DFT results

formula & symmetry & system & method & ΔE$_{sub}$ [eV] \\
\hline
EuRhAl$_{4}$Si$_{2}$ & P4/mmm, tetragonal & iridium on the rhodium site, 1-in-4 replacement & MACE-MPA-0 (machine-learned potential) & -0.1 \\